{"compound": "CsCl-type HfCo", "method": "r2SCAN", "shear modulus [GPa]": 85, "Young's modulus [GPa]": 216}